| formula | space group | case | functional | result |
|---|---|---|---|---|
| In3Al4AsBi6 | R3m | - | PET-OMAD-S (machine-learned potential) | lowest zone-center optical phonon frequency (negative if imaginary) 18.50 cm⁻¹ |
| NbAlPb2O6 | Fm-3m | on the lattice of Ba2AlNbO6 | SevenNet-l3i5 (machine-learned potential) | Voigt–Reuss–Hill shear modulus 65.13 GPa; VRH Young's modulus 168.9 GPa; single-crystal elastic constant C11 198.7 GPa; single-crystal elastic constant C12 107.9 GPa; single-crystal elastic constant C44 83.00 GPa; Poisson's ratio (Hill) 0.296 |
| ReW2S4Se2 | Cm | at 1 GPa | rev-vdW-DF2 | DOS near EF (about ±0.2 eV) 0.453 states/eV per atom |
| SmEuLi2Si3 | Cmcm | - | PBE+U | enthalpy of formation -0.5 eV per atom |
| PbW3 | Pm-3n | +0.5% biaxial strain in the (111) plane | DFT-LDA | average volume per atom 17 A^3/atom |
| ZnBaSi | P6_3/mmc | +2.4% biaxial strain in the (10-10) plane | MACE-MPA-0 (machine-learned potential) | E_strain 8.393 meV/atom; average in-plane normal stress (+ tensile, − compressive) 1.959 GPa |
| HgSiCl6 | R-3 | - | DD-r2SCANH | theoretical bandgap energy 3.3 eV |
| Zn3MgC4N8 | R-3m | - | BEEF-vdW | average volume per atom 11 A^3/atom |
| ZnSiP2 | Pna2_1 | -0.75% uniaxial strain along [100] | hybrid DFT (HSE06) | distance from silicon to the furthest atom in its first coordination sphere 2.263 Å; mean transverse normal strain 0.165 % |
| CuZnCa2O4 | Cmmm | - | DFT (PBEsol) | enthalpy of formation -2.0 eV per atom |
| Pd7Hf | Fm-3m | at 4.5 GPa | DFT (r2SCAN) | DOS near EF (about ±0.2 eV) 0.789 states/eV per atom |
| Ca4P2ClI | R-3m | - | DFT (r2SCAN) | directionally averaged hole effective mass (harmonic mean) 0.770 m₀ |
| GaInS3 | P6_1 | -1.5% uniaxial strain along [0001] | WC | directionally averaged hole effective mass (harmonic mean) 1.775 m₀ |
| AlB2 | P6/mmm | +2% uniaxial strain along [1-100] | DFT (PBEsol) | DOS near EF (about ±0.2 eV) 0.124 states/eV per atom; E_strain 5.815 meV/atom; uniaxial stress (+ tensile, − compressive) 10.61 GPa |
| PbGe2Si5 | Pmm2 | - | DFT (r2SCAN) | enthalpy of formation 0.2 eV per atom |
| pyrochlore Sn2Gd2O7 | - | +3.6% shear strain between [110] and [001] | SevenNet-l3i5 (machine-learned potential) | E_strain 4.298 meV/atom; shear stress τ 2.836 GPa |